With optB88-vdW//rev-vdW-DF2, we obtain for CH3OH(ad) → CH2OH(ad) + H(ad) on Cp/Rh(211) (Cp precoverage 1.7 × 10¹⁴ cm⁻²) (surface cell area 1.78 nm²) (remark: the same calculation in rev-vdW-DF2 missed its lab check on clean surfaces' barriers; the search may have missed a lower arrangement of the layer; the clean surface's cell may differ in width) a ΔE_TS relative to the clean surface (gas-phase reference for both) of 0.15 eV. Calculations on adsorbed CH3OH → adsorbed CH3O + adsorbed H on Ru(0001) bearing 3.1 Me-amd ligands per nm² (1.59 nm² cell, Me-amd: N,N'-dimethylacetamidinate) with r2SCAN+rVV10//rev-vdW-DF2 (remark: the same calculation in rev-vdW-DF2 missed its lab check on clean surfaces' barriers; it binds differently on the clean surface; the clean surface's cell may differ in width) yield a ΔE_TS relative to the clean surface (gas-phase reference for both) of 0.32 eV.